Task: estimate the vdW-DF result for the (010) surface of In4AlAsSb4 [Imm2] (9.0 Å film).
Answer: electron affinity (EA) 3.80 eV

Task: estimate the r²SCAN result for half-Heusler LiZnAs(1 1 0) surface (8.3 Å slab).
Answer: electron affinity (EA) 2.76 eV

Task: estimate the r2SCAN+rVV10 result for the (11-20) surface of SrIn2SnO6 [R-3] (8.3 Å film).
Answer: electron affinity (EA) 4.36 eV

Q: What does HSE06 give for the (11-20) surface of Al2WO6 [P-31m] (4.8 Å film)?
A: The electron affinity (EA) is 3.91 eV.

Task: estimate the r2SCAN+SOC result for tetragonal BaLaS2F(1 0 0) surface [P4/nmm, No. 129] (8.3 Å slab).
Answer: electron affinity (EA) 3.38 eV

Task: estimate the HSE06 result for a 2D sheet of Cu2ZrS3.
Answer: electron affinity (EA) 4.41 eV

Q: What does r²SCAN give for orthorhombic Sn2SSe2Te(1 1 0) surface [Imm2, No. 44] (5.4 Å slab)?
A: The electron affinity (EA) is 4.61 eV.

Q: What does LDA give for tetragonal Pb2Sn2S3Se(1 1 0) surface [P4mm, No. 99] (14.7 Å slab)?
A: The electron affinity (EA) is 3.89 eV.

Task: estimate the mTASK result for a 2D sheet of monoclinic ordered PtS0.75Se1.25 [Cm, No. 8] (thickness of 2 layers) (remark: doubtful).
Answer: electron affinity (EA) 3.70 eV

Task: estimate the GGA-PBEsol result for a thin (010)-oriented layer of GaAl2N3 (thickness ≈ 14 Å, indexed as {110} in the underlying cubic cell).
Answer: electron affinity (EA) 3.39 eV

Task: estimate the LDA result for the (100) surface of HfZrN2O [I4mm] (4.0 Å film).
Answer: electron affinity (EA) 2.11 eV

Task: estimate the TM result for the (100) surface of Al2S3 [C2/m] (14.9 Å film).
Answer: electron affinity (EA) 4.35 eV